r²SCAN+rVV10 run on Ag3Hg2Al3Te8 [P-4] finished: density = 6.05 g/cm³, energy above competing phases = 6 meV/atom, cohesive energy = 2.97 eV/atom
r²SCAN+rVV10 run on Cu2CdSiS4 [C2/m] finished: density = 4.18 g/cm³, energy above competing phases = 99 meV/atom, cohesive energy = 3.88 eV/atom; vs experimental value: Cu2CdSiS4 (orthorhombic, Pmn21): density 4.27 g/cm³ (X-ray density)
r2SCAN run on cubic lutetium pyrogermanate finished: density = 8.53 g/cm³, energy above competing phases = -41 meV/atom, cohesive energy = 6.14 eV/atom
LDA run on triclinic Sc2TaNb20S40 [P-1] finished: density = 4.95 g/cm³, energy above competing phases = 13 meV/atom, states at Fermi level = 0.45 per eV per atom
r2SCAN run on monoclinic strontium lanthanum aluminate [C2/m] finished: density = 5.92 g/cm³, energy above competing phases = -14 meV/atom, cohesive energy = 6.40 eV/atom; vs experimental value: SrLaAlO4 (tetragonal, I4/mmm): density 5.93 g/cm³
r²SCAN+rVV10 run on orthorhombic Ba2PdO3 [Immm] finished: density = 6.87 g/cm³, energy above competing phases = -67 meV/atom, cohesive energy = 5.15 eV/atom
r2SCAN run on hexagonal BaZrGe3O9 [P-6c2] finished: density = 4.46 g/cm³, energy above competing phases = 16 meV/atom, cohesive energy = 5.66 eV/atom
r2SCAN run on Hg5Ga16Ge3As24 [Pmm2] finished: density = 6.02 g/cm³, energy above competing phases = 55 meV/atom, cohesive energy = 2.93 eV/atom, states at Fermi level = 0.21 per eV per atom
r2SCAN run on corundum-type cobalt(III) oxide finished: density = 6.54 g/cm³, energy above competing phases = -35 meV/atom, cohesive energy = 4.92 eV/atom; vs experimental value: Co2O3 (phase not stated): density 5.18 g/cm³ (288 to 298 K)
r2SCAN run on orthorhombic NaCaCuSi [Pmmn] finished: density = 3.12 g/cm³, cohesive energy = 3.07 eV/atom, states at Fermi level = 0.186 per eV per atom
r2SCAN run on Cs4WAs2Se2 [Ccc2] finished: density = 4.44 g/cm³, cohesive energy = 3.22 eV/atom
PBEsol run on Nb2WB2 [P4/mbm] finished: density = 10.78 g/cm³, states at Fermi level = 0.26 per eV per atom
r²SCAN+U run on delafossite CuCoO2 [R-3m], no spin finished: density = 6.51 g/cm³
r²SCAN+rVV10 run on orthorhombic copper germanate finished: density = 5.23 g/cm³, energy above competing phases = 61 meV/atom, cohesive energy = 4.75 eV/atom; vs experimental value: density 5.1 g/cm³ (300 K)
r2SCAN run on monoclinic Hf4Ta8CuC10 [P2/m] finished: density = 13.69 g/cm³, cohesive energy = 8.08 eV/atom, states at Fermi level = 0.237 per eV per atom
r2SCAN run on cubic MoZn12 [Im-3] finished: density = 7.41 g/cm³, energy above competing phases = 130 meV/atom, cohesive energy = 1.67 eV/atom, states at Fermi level = 0.22 per eV per atom